Calculations on Hg2ZnCdTe4 (I-42m) with Stillinger-Weber (force field) yield a Hill shear modulus of 17.16 GPa, a Hill Young's modulus E$_{H}$ of 45.66 GPa, a maximum zone-centre vibrational frequency of the computational cell of 250.7 1/cm, an excess enthalpy over a mechanical mixture of P$\bar{4}$m2 HgZnTe$_{2}$ and P$\bar{4}$m2 HgCdTe$_{2}$ of 0.675 meV/atom, a Poisson's ratio (Voigt–Reuss–Hill average) of 0.330 and a longitudinal wave velocity of the polycrystalline aggregate of 3.114 km/s.